formula  symmetry  method  ΔH<sub>f</sub> [eV atom⁻¹]
V-Pb compound VPb<sub>3</sub>  Pm-3n  GGA-PBEsol  0.48